(110) rock-salt indium mononitride surface (space group Fm-3m, No. 225), 11.5 Å film / DFT-PBEsol / surface energy σ: 1.68 J m-2
(110) Mg<sub>4</sub>ZnO<sub>5</sub> surface (space group C2/m, No. 12), 11.3 Å film / DFT-PBE (remark: doubtful: it includes the strain energy of another functional's geometry) / surface energy σ: 2.35 J m-2
(010) M'-yttrium orthotantalate surface, 5.4 Å film / DFT-PBE (remark: doubtful: it includes the strain energy of another functional's geometry) / surface energy σ: 0.55 J m-2
(010) MoPt2-type VPt<sub>2</sub> surface, 7.6 Å film / SevenNet-l3i5 (machine-learned potential) / surface energy σ: 1.99 J m-2
(100) KLaTi<sub>2</sub>O<sub>6</sub> surface (space group I-42m, No. 121), 5.5 Å film / DFT (LDA) (remark: doubtful: it includes the strain energy of another functional's geometry) / surface energy σ: 1.02 J m-2
Na4SSe (space group P4/mmm), (101) surface, 11.5 Å film / DFT-PBEsol / surface energy σ: 0.26 J m-2
(10-10) NiAs-type BiNi surface (space group P6<sub>3</sub>/mmc, No. 194), 10.7 Å film / PW91 (remark: doubtful: it includes the strain energy of another functional's geometry) / surface energy σ: 0.65 J m-2
TiVSi4 (space group F222), (110) surface, 8.1 Å film / PET-OMat-S (machine-learned potential) / surface energy σ: 2.33 J m-2